Computed values

1. LiRbCsSb in P2$_1$/m: mBEEF (remark: doubtful) hole effective mass m$_h$* harmonically averaged over directions 2.735 m_0
2. Zr$_6$GeBi$_2$ in P-62m, P-62m ordering, 50% unlike pairs: MACE-MPA-0 (machine-learned potential) cell volume per atom 22.6 Å3/atom
3. Ag$_3$Mg$_4$Ge in R-3m: hybrid DFT (HSE06) calculated E$_{gap}$ 0.00 eV
4. PtFe$_2$ in P-3m1, at a pressure of 20 GPa: vdW-DF-C09 density of electronic states g(E) within roughly 0.2 eV on either side of the Fermi level 1.179 states/eV per atom, DOS spin polarization near E$_F$ -72.21 %, maximum local spin moment 2.736 μB
5. Fe$_3$Ta$_2$Hf in P4/mmm, in the unit cell of NbTa$_2$Fe$_3$: DFT (PBEsol) density of electronic states g(E) within roughly 0.2 eV on either side of the Fermi level 0.740 states/eV per atom, DOS spin polarization near E$_F$ 66.86 %, Hill shear modulus 79.77 GPa, Hill-averaged Young's modulus 215.3 GPa, c$_{11}$ 361.6 GPa, c$_{12}$ 183.0 GPa
6. Tl$_2$NiF$_6$ in P-3m1: hybrid DFT (HSE06) calculated E$_{gap}$ 1.95 eV
7. AlAg$_6$In in P4/mmm: SevenNet-l3i5 (machine-learned potential) enthalpy of formation -0.05 eV atom⁻¹
8. MnCd$_3$Te$_4$ in R3m, ferromagnetically ordered: DFT (r2SCAN) magnetic moment per atom 0.62 μB per atom
9. HfZrO4 in Cmmm: PET-OMat-S (machine-learned potential) Hill shear modulus 89.84 GPa, Hill-averaged Young's modulus 234.9 GPa, Poisson's ratio (Voigt–Reuss–Hill average) 0.307, longitudinal wave velocity of the polycrystalline aggregate 6.715 km/s, transverse elastic wave velocity in the polycrystal 3.541 km/s, Debye temperature Θ$_D$ from the average sound velocity 502.7 K
10. AlIn$_5$Sb$_6$ in C222: DFT (PBEsol) cell volume per atom 33.7 Å3/atom
11. Fe$_3$B in I-42m, -3.6% equibiaxial strain in (100): hybrid DFT (HSE06) density of electronic states g(E) within roughly 0.4 eV on either side of the Fermi level 0.318 states/eV per atom, DOS spin polarization near E$_F$ -36.51 %, maximum local spin moment 3.019 μB
12. InCd$_2$NaSe$_4$ in I-42m: MS0 cell volume per atom 29.8 Å3/atom
13. ZrAlAgTe$_4$ in I-4: MACE-MPA-0 (machine-learned potential) frequency of the lowest Γ-point optical mode (negative values denote imaginary frequencies) 25.39 1/cm
14. TlAg$_7$ in Fm-3m: SCAN+rVV10 (remark: doubtful: the k-mesh, or the interpolation on it, may be too coarse) density of electronic states g(E) within roughly 0.2 eV on either side of the Fermi level 0.205 states/eV per atom
15. Mg$_3$Rh$_2$ in P-3m1: DFT (r2SCAN) cell volume per atom 17.7 Å3/atom
16. Ag$_2$Pd$_9$Cr in P4/mmm, AFM stacking of FM (001) layers: DFT (r2SCAN) (remark: doubtful) magnetic moment per atom 0.00 μB per atom
17. Ir$_3$Mn in I4/mmm, uud state: v2-sregTM magnetic moment per atom 0.17 μB per atom
18. TaRb$_3$SeTe$_3$ in Cmc2$_1$, Cm ordering, 40% unlike pairs: hybrid DFT (HSE06) volumetric mass density 4.356 g/cm3, average nearest-neighbor distance ⟨d$_{NN}$⟩ 2.899 Å, lattice constant a 13.55 Å, b-axis length 11.24 Å, lattice constant c 9.001 Å
19. infinite-layer SrCuO2 in P4/mmm, +1.5% uniaxial strain along [001]: HISS density of electronic states g(E) within roughly 0.2 eV on either side of the Fermi level 0.134 states/eV per atom, E(ε) − E(0) 1.650 meV atom⁻¹, longitudinal stress in uniaxial tension (+) or compression (−) 2.646 GPa
20. AuCaBa$_2$ in Pmmn: DFT (r2SCAN) cell volume per atom 44.9 Å3/atom
21. Lu2TaNbN4O2 in Pm: HLE16 (remark: doubtful) hole effective mass m$_h$* harmonically averaged over directions 1.580 m_0
22. SnPb$_4$Se$_2$Te$_3$ in R3m: DFT (r2SCAN) calculated direct band gap 0.623 eV
23. TiBi$_2$CaO$_6$ in R3: DFT (r2SCAN) hole effective mass m$_h$* harmonically averaged over directions 2.578 m_0
24. Nb5Si3 in I4/mcm, -3.6% biaxial strain in the (110) plane, other dimensions held: MACE-MPA-0 (machine-learned potential) E(ε) − E(0) 80.22 meV atom⁻¹, average of the two in-plane principal stresses (tension taken as positive) -23.60 GPa